| Compound | Space group | System | Method | Remark | E_f [eV] |
|---|---|---|---|---|---|
| Hf3VS8 | P2/m | neutral S vacancy (site 3 of 4), 24-atom cell, from the pure elements | HSE06+D3(BJ) | doubtful: it includes the strain energy of another functional's geometry | 4.4 |
| Ta2MoCo9 | P-3m1 | neutral missing Ta atom (v_{Ta}), 36-atom supercell, elemental reference states | DFT (PBEsol) | - | 4.4 |
| BaRu2BP | I4mm | neutral missing Ba atom (v_{Ba}), 25-atom supercell, elemental reference states | TM | doubtful: it includes the strain energy of another functional's geometry | 3.8 |
| MgAg6Al | P-6m2 | neutral missing Ag atom (v_{Ag}) (site 1 of 2), 24-atom supercell, elemental reference states | PET-OMat-S (machine-learned potential) | - | 0.7 |
| GaAlSb2 | C222 | neutral interstitial H atom (H_{i}), 24-atom supercell, elemental reference states | r2SCAN+D3(BJ) | - | 1.6 |
| SnPt3S8 | - | neutral missing S atom (v_{S}) (site 2 of 4) in a sheet, 36-atom supercell, elemental reference states | DFT (PBEsol) | - | 2.1 |
| BaHfAs2 | R-3m | neutral missing As atom (v_{As}), 28-atom supercell, elemental reference states | OFR2 | doubtful: it includes the strain energy of another functional's geometry | 3.0 |
| Ga9NAs8 | P31m | neutral missing Ga atom (v_{Ga}) (site 2 of 4), 36-atom supercell, elemental reference states | DFT (r2SCAN) | doubtful | 3.2 |
| Cd3Hg2ZnS6 | P3m1 | neutral Hg vacancy (site 2 of 2), 48-atom cell, from the pure elements | DFT (r2SCAN) | doubtful | 2.6 |
| MgIr4NiGa2 | P4/mmm | neutral missing Ga atom (v_{Ga}) (site 2 of 2), 32-atom supercell, elemental reference states | MACE-MPA-0 (machine-learned potential) | - | 3.5 |
| LaGaAl3 | I4mm | neutral missing Al atom (v_{Al}) (4-fold site), 45-atom supercell, elemental reference states | DFT (PBEsol) | - | 0.8 |
| Ba2ZrTiO6 | Fm-3m | neutral interstitial Ti (Ti_{i}), 40-atom supercell, elemental reference states | DFT (PBEsol) | - | 4.5 |
| La3Y3ScSe8 | R-3m | neutral La vacancy, 30-atom cell, from the pure elements | DFT (PBEsol) | - | 2.0 |
| Zr4Co7Ge3Si3 | R3m | neutral missing Zr atom (v_{Zr}) (13-fold site), 34-atom supercell, elemental reference states | DFT (PBEsol) | - | 4.0 |
| Hf7TiC8 | C2/m | neutral missing C atom (v_{C}) (site 3 of 3), 32-atom supercell, elemental reference states | PET-OMAD-S (machine-learned potential) | - | 1.5 |
| SrCo2GeN | Cmcm | neutral Co vacancy, 30-atom cell, from the pure elements | PET-OMat-S (machine-learned potential) | - | 1.6 |